Task: estimate the r2SCAN+U result for Fe3Na5O8 [No. 2].
Answer: maximum atomic magnetic moment μ_max 3.96 μ_B, magnetic polarization J 0.21 T and E(lowest non-FM order) − E(FM) -10 meV per magnetic atom

Q: What does DFT-r2SCAN give for AuPtCa2 [No. 225]?
A: The cell volume per atom is 22.1 Å^3/atom.

Task: estimate the DFT-r2SCAN result for Ti3HfC4 [No. 65].
Answer: D_calc 7.14 g cm⁻³, ΔE vs. competing phases 42 meV per atom, cohesion energy 7.32 eV per atom and Fermi-level density of states 0.13 per eV per atom

Task: estimate the DFT-r2SCAN result for BaSrZrO4 [Pbcm].
Answer: D_calc 5.57 g cm⁻³, ΔE vs. competing phases 33 meV per atom and cohesion energy 6.37 eV per atom